When AgMg6Pt5 (P2/m) is calculated with PET-OMAD-S (machine-learned potential), the arithmetic mean of the Voigt and Reuss shear moduli is 52.03 GPa, the E_VRH is 135.8 GPa, the νH is 0.305, the polycrystalline P-wave velocity is 4.130 km s⁻¹, the transverse wave speed cT in a polycrystalline solid is 2.188 km s⁻¹ and the Debye temperature derived from elastic moduli is 291.1 K.

When Pb8SSe6Sn2Te3 (Pm) is calculated with PET-OMAD-S (machine-learned potential), the arithmetic mean of the Voigt and Reuss shear moduli is 22.26 GPa, the E_VRH is 57.62 GPa, the highest phonon frequency at q = 0 for the cell used in the calculation is 170.8 cm⁻¹, the enthalpy of mixing ΔH_mix from the R3m end members Pb4SnSe3Te2 and Pb4SnSe3S2 is 5.745 meV per atom, the νH is 0.294 and the polycrystalline P-wave velocity is 3.104 km s⁻¹.

When NpP (Pm-3m) is calculated with MACE-MPA-0 (machine-learned potential), the arithmetic mean of the Voigt and Reuss shear moduli is 27.08 GPa, the E_VRH is 75.82 GPa, the elastic stiffness constant C11 is 171.4 GPa, the elastic stiffness constant C12 is 103.5 GPa, the elastic stiffness constant C44 is 23.27 GPa and the νH is 0.400.

We ran PET-OMAD-S (machine-learned potential) on Ga2AlInAs2Sb2 (C2/m) and found that its arithmetic mean of the Voigt and Reuss shear moduli is 22.54 GPa, its E_VRH is 58.38 GPa, its highest phonon frequency at q = 0 for the cell used in the calculation is 332.9 cm⁻¹, its enthalpy of mixing ΔH_mix from the P2/m end members GaAlAsSb and GaInAsSb is -1.854 meV per atom, its νH is 0.295 and its Vickers hardness (empirical model) is 3.403 GPa.